DFT results

## Bi3Se4Br (C2/m, #12)
r2SCAN+rVV10 results
hole effective mass along b: 0.74 m_0
mh at 13° to the (100) plane normal: 1.1 m_0
m* of holes at 13° from the c-axis: 2.6 m_0

## Li2BaBe4O6 (P4/ncc, #130)
r2SCAN results
ab-plane hole mass: 5.3 m_0
hole mass parallel to the c-axis: 1.9 m_0